1. MgGa4O7 (C2/c), at 1.5 GPa: r2SCAN static dielectric constant 14.5
2. tetragonal cesium rubidium potassium sulfide (CsRb2KS2) (P-4m2): PBEsol static dielectric constant 6.7
3. tetragonal ordered MgSe0.25Te0.75 (I-42m): PBEsol static dielectric constant 7.8
4. rhombohedral aluminum gallium zinc oxide (AlGaZnO4) (R3m): r2SCAN static dielectric constant 13.2
5. trigonal CsGeSb (P3m1): PBEsol (remark: doubtful) static dielectric constant 24.3
6. tetragonal barium platinum hydride (Ba2PtH4) (I4/mmm): PBEsol static dielectric constant 15.0
7. tetragonal gallium selenide (Ga2Se3) (I4_1md), -1.2% biaxial strain parallel to (001): r2SCAN static dielectric constant 8.0
8. monoclinic rubidium gold copper selenide (Rb2AuCuSe2) (C2/m), uniaxial ε_[100] = +2%, ε_⊥ = 0: PBEsol static dielectric constant 8.8
9. monoclinic cesium potassium gold antimonide (CsK3Au2Sb2) (Pm): r2SCAN+D4 (remark: doubtful) static dielectric constant 11.9
10. KCdSbCl6 (P312), -2% biaxial strain in the (0001) plane: PBEsol static dielectric constant 10.6
11. cubic cesium potassium aluminum hydride (Cs2KAlH6) (Fm-3m): PBEsol static dielectric constant 8.4
12. tetragonal beryllium cadmium telluride (BeCd3Te4) (I-42m): r2SCAN static dielectric constant 10.5